First-principles data

Task: estimate the r2SCAN result for Fe3SnGe (R-3m).
Answer: minimum site-exchange energy of two unlike atoms 0.44 eV

Q: What does r2SCAN+rVV10 give for SnTe (P63/mmc)?
A: The minimum site-exchange energy of two unlike atoms is 1.61 eV.